DFT results

| Crystal | Symmetry | Method | Remark | Enthalpy of mixing ΔH_mix from the Immm end members TiRu₃O₈ and TiGe₃O₈ [meV/atom] |
|---|---|---|---|---|
| TiRu2GeO8 | Immm | r²SCAN | doubtful: it includes the strain energy of another functional's geometry | 35.90 |